DFT results

TiYB4 (space group P6/mmm, No. 191), same cell size and shape as YZrB4 by PBEsol+DMFT -> maximum long-time d-shell magnetic moment in the paramagnetic phase 0.035 μB, maximum instantaneous local moment of a d shell 1.531 μB, mass enhancement factor 1.049
ZnCo2V (space group P4/mmm, No. 123) by PBEsol+DMFT -> maximum long-time d-shell magnetic moment in the paramagnetic phase 0.317 μB, maximum instantaneous local moment of a d shell 1.844 μB, mass enhancement factor 1.531
Ru3WSi2 (space group P4/mmm, No. 123) by PBEsol+DMFT -> maximum long-time d-shell magnetic moment in the paramagnetic phase 0.062 μB, maximum instantaneous local moment of a d shell 1.447 μB, mass enhancement factor 1.062
Co4LuYGe4 (space group Cmmm, No. 65) by PBEsol+DMFT -> maximum long-time d-shell magnetic moment in the paramagnetic phase 0.181 μB, maximum instantaneous local moment of a d shell 1.406 μB, mass enhancement factor 1.328
V2W2CN3 (space group Cmmm, No. 65), same cell size and shape as Ti2V2CN3 by PBEsol+DMFT -> maximum long-time d-shell magnetic moment in the paramagnetic phase 0.455 μB, maximum instantaneous local moment of a d shell 1.816 μB, mass enhancement factor 1.388
NiPtIr2 (space group I-4m2, No. 119) by PBEsol+DMFT -> maximum long-time d-shell magnetic moment in the paramagnetic phase 0.206 μB, maximum instantaneous local moment of a d shell 1.057 μB, mass enhancement factor 1.282
iron carbodiimide (space group R-3m, No. 166), same cell size and shape as MnCN2 by PBEsol+DMFT -> maximum long-time d-shell magnetic moment in the paramagnetic phase 3.809 μB, maximum instantaneous local moment of a d shell 3.836 μB
SnMoS2Se2 (space group P-6m2, No. 187) by PBEsol+DMFT -> maximum long-time d-shell magnetic moment in the paramagnetic phase 0.121 μB, maximum instantaneous local moment of a d shell 1.774 μB, mass enhancement factor 1.047
YMnSi (space group P4/nmm), on the lattice of LaMnSi by PBEsol+DMFT -> maximum long-time d-shell magnetic moment in the paramagnetic phase 2.394 μB, maximum instantaneous local moment of a d shell 2.906 μB
PtIrWV (space group Pmmm, No. 47) by PBEsol+DMFT -> maximum long-time d-shell magnetic moment in the paramagnetic phase 0.192 μB, maximum instantaneous local moment of a d shell 1.834 μB, mass enhancement factor 1.128
Ru3IrNi2 (space group P3m1) by PBEsol+DMFT -> maximum long-time d-shell magnetic moment in the paramagnetic phase 0.214 μB, maximum instantaneous local moment of a d shell 1.578 μB, mass enhancement factor 1.438
ordered Ta0.5Nb0.5P (space group Pmm2, No. 25), biaxially strained by -0.75% in the (010) plane by PBEsol+DMFT -> maximum long-time d-shell magnetic moment in the paramagnetic phase 0.051 μB, maximum instantaneous local moment of a d shell 1.714 μB, mass enhancement factor 1.042
Zn4TaTi (space group P4/mmm, No. 123) by PBEsol+DMFT -> maximum long-time d-shell magnetic moment in the paramagnetic phase 0.459 μB, maximum instantaneous local moment of a d shell 1.752 μB, mass enhancement factor 1.374
AlZn3Ni4 (space group I4/mmm, No. 139), same cell size and shape as Pt4Zn3Al by PBEsol+DMFT -> maximum long-time d-shell magnetic moment in the paramagnetic phase 0.071 μB, maximum instantaneous local moment of a d shell 0.958 μB, mass enhancement factor 1.399
VNb4ZrN6 (space group R3, No. 146) by PBEsol+DMFT -> maximum long-time d-shell magnetic moment in the paramagnetic phase 0.312 μB, maximum instantaneous local moment of a d shell 1.708 μB, mass enhancement factor 1.202
spinel nickel germanate, P = 8 GPa by PBEsol+DMFT -> maximum long-time d-shell magnetic moment in the paramagnetic phase 1.865 μB, maximum instantaneous local moment of a d shell 1.901 μB